DFT results

With DFT-PBE, we obtain for Fe3CoPt4Ni4 intermetallic [Pmm2] ([100] axis strained uniaxially by +2%) a net moment of 1.26 μB/atom.
Calculations on Sn3Si3C4Ge2 [P3m1] (at 10 gigapascals) with DFT-PBE (remark: doubtful) yield a density of states within about 0.4 eV of the Fermi level of 0.145 states/eV per atom.
Calculations on ZrNb3C4 [R-3m] (-3% biaxial strain in the (0001) plane) with PET-OMAD-S (machine-learned potential) yield an energy relative to the unstrained cell of 28.69 meV/atom and a mean in-plane stress, positive in tension of -14.21 GPa.
With DFT-HSE06, we obtain for the calcium zirconium titanium oxide Ca2ZrTiO6 [P4/mmm] (with the lattice vectors of Sr2ZrTiO6) a calculated smallest direct gap of 3.558 eV.
Calculations on MgZnO2 [C2/m] (-3.6% uniaxial strain along [100], other dimensions held) with DFT-PBEsol yield a mean electron mass of 0.29 m_e.
Calculations on an isolated sheet of Zr2Hf2Se3S5 (biaxial in-plane strain ε = +1.5%) with DFT-PBE yield a mean electron mass of 0.46 m_e.
With rev-vdW-DF2, we obtain for HfC [P63/mmc] a density of states within about 0.2 eV of the Fermi level of 0.221 states/eV per atom.
With GFN1-xTB (tight binding), we obtain for BAl5P6 [Cm] a volume of 19.9 Å³/atom.